Calculated properties

ordered Ge0.75Si0.25 [R3m] (shear strain of +3.6% between the [0001] and [11-20] directions) was studied in LDA, where its ΔE vs. the undeformed cell equals 4.280 meV/atom and its shear stress equals 1.744 GPa. Within CHGNet 0.3.0 (machine-learned potential), a sheet of In2SeS (+1.2% uniaxial strain along a shortest lattice vector) is found to have a ΔE vs. the undeformed cell of 0.301 meV/atom and a σ2D (uniaxial, tensile positive) of 0.227 N/m. Within PBE+D3(BJ), V2SSe2 [P-3m1] (external pressure of 1 GPa) is found to have a unit-cell parameter a of 3.548 Å, a c of 9.750 Å, a crystal density of 4.559 g/cm3, an avg. NN distance rNN of 2.268 Å, a minimum first-shell distance around V of 2.163 Å and a distance from vanadium to the furthest atom in its first coordination sphere of 2.427 Å. PbMg2Se2S [Cmc21] was studied in r²SCAN, where its E_f equals -1.16 eV atom⁻¹. ordered GeS0.125Se0.875 [Pm] (biaxially strained by +2.4% in the (001) plane, cell otherwise fixed) was studied in rev-vdW-DF2, where its avg. NN distance rNN equals 2.556 Å, its minimum first-shell distance around S equals 2.444 Å and its distance from sulfur to the furthest atom in its first coordination sphere equals 2.511 Å. Within RPBE, Cr2NCl [P3m1] (remark: doubtful) is found to have an E_f of -0.29 eV atom⁻¹. Within GFN1-xTB (tight binding), ZrMo3S8 [P-6m2] (remark: doubtful: it relaxed to a cell whose proportions differ from the given one's by over 8%) is found to have an average volume per atom of 18.6 Å3/atom. Within r²SCAN, W3ZrSi8 [Amm2] is found to have a density of states within about 0.4 eV of the Fermi energy of 0.398 states/eV per atom.